Calculations on monoclinic Cr2 Fe1 Se4 [C2/m] (-3% isotropic strain within the (010) plane) with LDA yield a DOS within ~0.2 eV of EF of 0.889 states/eV per atom, a strain energy of 21.98 meV atom⁻¹ and an average in-plane stress (tensile positive) of -7.871 GPa.

With GGA-PBEsol, we obtain for monoclinic Ga4 In1 N3 Sb2 [Cm] a DOS within ~0.2 eV of EF of 0.133 states/eV per atom.

With GGA-PBE, we obtain for monoclinic Co1 Ir3 Si4 [Pm] a DOS within ~0.2 eV of EF of 0.384 states/eV per atom.

With rev-vdW-DF2, we obtain for trigonal Au1 Ge2 Sb1 Te5 [P3m1] a DOS within ~0.2 eV of EF of 0.652 states/eV per atom.

With r²SCAN, we obtain for monoclinic Al3 Cu3 Ru4 [C2/m] (+3% equibiaxial strain in (001), other strain components zero) a DOS within ~0.2 eV of EF of 0.808 states/eV per atom, a strain energy of 28.20 meV atom⁻¹ and an average in-plane stress (tensile positive) of 10.85 GPa.

With SCAN, we obtain for tetragonal Al3 Ni1 Rh1 Ru1 [P4mm] a DOS within ~0.2 eV of EF of 0.261 states/eV per atom.

Calculations on a free-standing 2D crystal of Ge1 S2 Se2 Ti1 with MS2 (remark: doubtful) yield a DOS within ~0.2 eV of EF of 0.142 states/eV per atom.

With WC, we obtain for tetragonal Co1 Hf1 Li2 P2 [P-4m2] a DOS within ~0.2 eV of EF of 0.393 states/eV per atom, a spin polarisation in the vicinity of the Fermi level of -30.81 % and a highest spin moment of any atom of 0.724 μ_B.